compound, symmetry, theory, remark, lowest optical phonon at the zone centre (negative if imaginary) [cm⁻¹]
RbAuS2, P4/mbm, DFT (PBEsol), -, 26.84
YBiO2I2, P4mm, MACE-MPA-0+D3(BJ) (machine-learned potential), -, 44.72
SrPb2Te3, P-3m1, SOGGA, -, 47.60
RuW8, I4/mmm, PET-MAD-S 1.6 (machine-learned potential), -, 112.1
Al4HfZr2C6, R-3m, DFT (PBEsol), -, 96.60
Y6C2N, C2/m, DFT (PBEsol), -, 104.9
ZrS2Br2, C2/m, SevenNet-0+D3(BJ) (machine-learned potential), -, 51.86
Pt8Ru, I4/mmm, PET-OMAD-S (machine-learned potential), -, 99.30
In4Rh5Mn, P4/mmm, DFT (PBEsol), -, 59.86
AlRuVTa, F-43m, PET-OMat-S (machine-learned potential), -, 171.1
Ga4NAs2Sb, I-42m, PET-OMat-S+D3(BJ) (machine-learned potential), -, 78.11
Ni3Pd, C2/m, PET-OMat-S (machine-learned potential), -, 132.1
Al4NiRh2Ir, R-3m, DFT (PBEsol), -, 126.0
NiTaTi2, P4/mmm, MACE-MPA-0 (machine-learned potential), doubtful: it relaxed to a cell whose proportions differ from the given one's by over 8%, 124.3
Ni8W, I4/mmm, MEAM (force field), -, 159.7
Al3PtHf3Ge2, P-62m, SevenNet-0 (machine-learned potential), -, 55.21
CdLiRbS2, C2/m, DFT (PBEsol), -, 43.95
Fe4MnV5, P4/mmm, r2SCAN meta-GGA, doubtful, 84.19
Sn2In3RhLa3, P-62m, PET-OMat-S (machine-learned potential), -, 61.05
ordered Hf0.5Ti0.5S2, P21, SevenNet-l3i5 (machine-learned potential), -, 79.41
Ga12Mg, Im-3, r2SCAN meta-GGA, -, 35.60
Zn3Ca2Ge, Pmc21, PET-OMat-S (machine-learned potential), -, 46.53
Nb2HfGe, Cmcm, PET-OMat-S (machine-learned potential), -, 63.13
RhCo, I41/amd, DFT (PBEsol), -, 173.9